Calculated properties

According to r2SCAN+rVV10, orthorhombic Pca2₁ Hf₀.₅Zr₀.₅O₂ ((111) film, equibiaxial strain +3%, one SQS realization, cell contents Hf₁₆Zr₁₆O₆₄) has an average transverse effective charge Z*_T of Hf of 5.24 e, an average transverse effective charge Z*_T of Zr of 5.32 e and an average transverse effective charge Z*_T of O of -2.64 e.